| formula | symmetry | system | functional | remark | result |
|---|---|---|---|---|---|
| FeSi-type chromium monosilicide | - | dilute B$_\text{Si}$ defect | DFT (r2SCAN) | with a chemical potential of -0.33 eV for the replaced atom | heat of solution from its element 1.03 eV |
| D022 titanium trialuminide | - | dilute Co solute | DFT (r2SCAN) | it replaces Ti; with a chemical potential of -1.72 eV for the replaced atom | heat of solution from its element -0.23 eV |
| ZrRh | Pnma, orthorhombic | dilute Sb solute | DFT (r2SCAN) | it replaces Rh; with a chemical potential of -1.72 eV for the replaced atom | heat of solution from its element -0.56 eV |
| Y$_4$C$_5$ | Pbam, orthorhombic | dilute Zn solute | DFT (r2SCAN) | it replaces C; with a chemical potential of -0.58 eV for the replaced atom | heat of solution from its element 1.56 eV |
| tau7-Fe$_2$Al$_3$Si$_3$ | - | dilute B$_\text{Si}$ defect | DFT (r2SCAN) | with a chemical potential of 0.0 eV for the replaced atom | heat of solution from its element 0.40 eV |
| ordered Hf$_{0.5}$Ti$_{0.5}$N | P4/mmm, tetragonal | dilute Ta solute | DFT (r2SCAN) | it replaces Hf; with a chemical potential of -2.08 eV for the replaced atom | heat of solution from its element -0.62 eV |
| SmIr2Si2 | I4/mmm | dilute P solute | DFT (r2SCAN) | it replaces Si; with a chemical potential of -1.43 eV for the replaced atom | heat of solution from its element -1.21 eV |
| TiW7 | Im-3m | dilute Cu solute | DFT (r2SCAN) | it replaces W; with a chemical potential of -0.02 eV for the replaced atom | heat of solution from its element 1.65 eV |
| ErMnNi$_4$ | F-43m, cubic | dilute Cu solute | DFT (r2SCAN) | it replaces Ni; with a chemical potential of -0.27 eV for the replaced atom | heat of solution from its element -0.05 eV |
| chi-WCo$_3$ | - | dilute Al solute | DFT (r2SCAN) | it replaces Co; with a chemical potential of 0.0 eV for the replaced atom | heat of solution from its element -0.34 eV |
| TiPt$_8$ | I4/mmm, tetragonal | dilute Ge solute | DFT (r2SCAN) | it replaces Ti; with a chemical potential of -4.39 eV for the replaced atom | heat of solution from its element -0.84 eV |
| WC-type zirconium monotelluride | - | dilute Ba solute | DFT (r2SCAN) | it replaces Zr; with a chemical potential of -0.74 eV for the replaced atom | heat of solution from its element 0.70 eV |
| TaSiAs | P4/nmm, tetragonal | dilute Ga solute | DFT (r2SCAN) | it replaces Si; with a chemical potential of -0.37 eV for the replaced atom | heat of solution from its element -0.07 eV |
| ordered NiGe$_{0.75}$Si$_{0.25}$ | P2$_1$/m, monoclinic | dilute Pd solute | DFT (r2SCAN) | it replaces Ni; with a chemical potential of -0.53 eV for the replaced atom | heat of solution from its element -0.55 eV |
| Sc$_3$S$_4$ | C2/m, monoclinic | dilute La$_\text{Sc}$ defect | DFT (r2SCAN) | with a chemical potential of -2.62 eV for the replaced atom | heat of solution from its element -2.38 eV |
| Sc$_4$GeS$_2$ | Cmcm, orthorhombic | dilute N$_\text{S}$ defect | DFT (r2SCAN) | with a chemical potential of -4.25 eV for the replaced atom | heat of solution from its element -3.77 eV |
| LaAlGe | I41md | dilute Ga solute | DFT (r2SCAN) | it replaces Ge; with a chemical potential of -1.18 eV for the replaced atom | heat of solution from its element -1.05 eV |
| ordered Sn$_{0.125}$Ge$_{0.875}$ | P-43m, cubic | dilute Sr solute | DFT (r2SCAN) | it replaces Ge; with a chemical potential of 0.0 eV for the replaced atom | heat of solution from its element 1.30 eV |
| B2 ScAl | Pm-3m, cubic | dilute Cu solute | DFT (r2SCAN) | it replaces Al; with a chemical potential of -0.76 eV for the replaced atom | heat of solution from its element -0.36 eV |
| NiPdGe | P4/nmm, tetragonal | dilute S solute | DFT (r2SCAN) | it replaces Ge; with a chemical potential of -1.06 eV for the replaced atom | heat of solution from its element -0.12 eV |
| Pd$_8$Te | I4/mmm, tetragonal | dilute Si solute | DFT (r2SCAN) | it replaces Te; with a chemical potential of -1.25 eV for the replaced atom | heat of solution from its element -1.76 eV |
| Ti$_4$Ni$_2$O | Fd-3m, cubic | dilute V solute | DFT (r2SCAN) | it replaces Ti; with a chemical potential of -0.5 eV for the replaced atom | heat of solution from its element -0.24 eV |
| YCuAl | P-62m, hexagonal | dilute Sn solute | DFT (r2SCAN) | it replaces Al; with a chemical potential of -0.97 eV for the replaced atom | heat of solution from its element -1.25 eV |
| Ni2Si | Pnma | dilute B solute on Si's site | DFT (r2SCAN) | with a chemical potential of -1.27 eV for the replaced atom | heat of solution from its element 0.00 eV |
| hexagonal Pd$_2$Ge | P-62m, hexagonal | dilute Au solute | DFT (r2SCAN) | it replaces Pd; with a chemical potential of -0.73 eV for the replaced atom | heat of solution from its element 0.08 eV |
| Ti7NbN8 | Fm-3m | dilute Ni solute | DFT (r2SCAN) | it replaces Nb; with a chemical potential of -1.65 eV for the replaced atom | heat of solution from its element 0.88 eV |
| Mg17Al12 | I-43m | dilute Sn solute | DFT (r2SCAN) | it replaces Al; with a chemical potential of 0.0 eV for the replaced atom | heat of solution from its element 0.08 eV |
| Cr$_2$As | P-62m, hexagonal | dilute Si solute | DFT (r2SCAN) | it replaces As; with a chemical potential of -0.81 eV for the replaced atom | heat of solution from its element -0.90 eV |
| C54 titanium disilicide | - | dilute Al solute | DFT (r2SCAN) | it replaces Si; with a chemical potential of 0.0 eV for the replaced atom | heat of solution from its element 0.38 eV |
| orthorhombic ruthenium diboride | - | dilute Te solute | DFT (r2SCAN) | it replaces B; with a chemical potential of -0.09 eV for the replaced atom | heat of solution from its element 7.01 eV |
| elemental silver | Fm-3m, cubic | dilute Pd solute | DFT (r2SCAN) | it replaces Ag | heat of solution from its element -0.29 eV; heat of solution at saturation 0.02 eV; change of volume -3.0 Å³ per solute atom; strongest binding with a neighbouring vacancy -0.06 eV |
| Y$_7$Rh$_3$ | P6$_3$mc, hexagonal | dilute Mn solute | DFT (r2SCAN) | it replaces Y; with a chemical potential of -0.11 eV for the replaced atom | heat of solution from its element 0.60 eV |